Within SCAN, Ga3AlN2P2 (space group Cm) is found to have an effective mass of electrons of 0.16 m_e.
Gd2Si2O7 (space group C2/m) was studied in r²SCAN, where its incompressibility equals 141 GPa.
CaPb3 (space group Pm-3m) was studied in r²SCAN, where its incompressibility equals 43 GPa.
orthorhombic ordered Ba₀.₅Sr₀.₅O₂ (space group Pmmm, No. 47) (1/1 superlattice) was studied in LDA, where its ΔE_f equals -2.2 eV atom⁻¹.